Simulation summary

CrCoP<sub>2</sub>(110) slab (space group Pmc2<sub>1</sub>), 8.2 Å film by r2SCAN => WF 5.26 eV
L12 Ir<sub>3</sub>Ti(311) slab (space group Pm-3m), 6.9 Å film by HISS => WF 4.54 eV